First-principles data

bare Mo(110) versus amorphous HfO2 with 6.7 F per nm², initial uptake of MoO2Cl2 with no inhibitor, precursor at 10 Pa by transition-state theory on optB88-vdW//r²SCAN+rVV10 (no better than guessing on published processes) (remark: r2SCAN+rVV10 missed its lab check on sticking probabilities; first steps on ideal surfaces, not a film's selectivity; one patch of a glass that a learned potential made; the limits are for a further step that takes 1 s or no time; the slab has a lower form; this approach missed its lab check on selectivity; uptake on Mo(110) may be too high) → lower limit of log10 of the uptake rate on Mo(110) over that on fluorinated HfO2 at 250 °C 0.0, lower limit of log10 of the uptake rate on Mo(110) over that on fluorinated HfO2 at 400 °C 0.4, lower limit of log10 of the uptake rate on Mo(110) over that on fluorinated HfO2 at 550 °C 1.0, upper limit of log10 of the uptake rate on Mo(110) over that on fluorinated HfO2 at 250 °C 1.1, upper limit of log10 of the uptake rate on Mo(110) over that on fluorinated HfO2 at 400 °C 4.6, upper limit of log10 of the uptake rate on Mo(110) over that on fluorinated HfO2 at 550 °C 6.9